Formula	Symmetry	System	Method	Remark	Surface formation energy [J/m^2]
Au2 Mg4 Sn1	R-3m	(0001)-oriented surface, 7.7 Å thick film	r²SCAN	-	0.80
La2NSeF	C2/m	(110) surface, 3.8 Å film	r²SCAN	doubtful: the cells may differ in a second way, such as a distortion that only some of them made, so their differences needn't come from the stated change	0.89
La1 Pt2 Zn2	I4/mmm	(100)-oriented surface, 4.0 Å thick film	HSE	doubtful: it includes the strain energy of another functional's geometry	1.16
Mg1 O4 Zn3	I4/mmm	(100)-oriented surface, 8.5 Å thick film	r²SCAN	-	0.90
In1 Ti8	I4/mmm	(001)-oriented surface, 5.9 Å thick film	r²SCAN	-	1.81
Al1 Mg4 Pt5	P4/mmm	(101)-oriented surface, 8.6 Å thick film	r²SCAN	-	1.80
Ga1 Ir1 Ti1 Zn1	F-43m	(110)-oriented surface, 12.9 Å thick film	r2SCAN+SOC	doubtful: it includes the strain energy of another functional's geometry	1.63
LiRuO3	P21/m	(001) surface, 7.1 Å film	mBEEF	doubtful: it includes the strain energy of another functional's geometry	0.73
Cr1 Ir3	Pmmn	(100)-oriented surface, 8.5 Å thick film	GGA-PBEsol	-	2.87
Sr1 Te2	I4/mcm	(100)-oriented surface, 10.4 Å thick film	WC	doubtful: it includes the strain energy of another functional's geometry	0.47
Au4 Si1	I-42m	(110)-oriented surface, 15.9 Å thick film	HSE	doubtful: it includes the strain energy of another functional's geometry	0.88
Mo4 Ta1 W2	Cm	(010)-oriented surface, 6.3 Å thick film	EAM (force field)	-	2.65
Au3 La1 Sr1	Cmcm	(110)-oriented surface, 7.9 Å thick film	vdW-DF3-opt1	doubtful: it includes the strain energy of another functional's geometry	0.97
Fe3 Ge2	R-3m	(10-11)-oriented surface, 16.7 Å thick film	GGA-PBEsol	-	1.72
Pd3 S2	R32	(10-11)-oriented surface, 8.7 Å thick film	LDA	doubtful: it includes the strain energy of another functional's geometry	0.79
Ti4SiC2S	P-6m2	(11-20) surface, 4.6 Å film	r2SCAN+D3(BJ)-ATM	-	2.62
Pt8 Ta1	I4/mmm	(110)-oriented surface, 17.7 Å thick film	WC	doubtful: it includes the strain energy of another functional's geometry	2.21
Au3 Lu1	Pmmn	(100)-oriented surface, 4.9 Å thick film	r²SCAN	-	0.94
Sr2PdAl	R3m	(11-20) surface, 8.7 Å film	PET-OMat-S (machine-learned potential)	-	0.52
double perovskite Ca$_2$MgWO$_6$	-	(010)-oriented surface, 11.1 Å thick film	r²SCAN	-	1.51
Ba1 Pt1 Zn1	P6$_3$/mmc	(11-20)-oriented surface, 6.6 Å thick film	optPBE-vdW	doubtful: it includes the strain energy of another functional's geometry	0.77
ZrTiO4	C2/m	(001) surface, 21.7 Å film	rigid-ion Morse (force field)	-	2.50
B1 Cd1 Li1 O3	P-1	(001)-oriented surface, 5.5 Å thick film	r2SCAN+D4	-	0.50
Sb5Se8	F-43m	(001) surface, 17.5 Å film	HSEsol	doubtful: it includes the strain energy of another functional's geometry	0.11